Simulation summary

Compound  Space group  Case  Functional  Remark  Total energy with respect to the P3m1-ordered phase [meV/atom]
Nb3TiSi2Sn2  P-3m1, #164  P-3m1 site ordering, fraction of unlike pairs = 5%  HSE  doubtful: it includes the strain energy of another functional's geometry  -2.929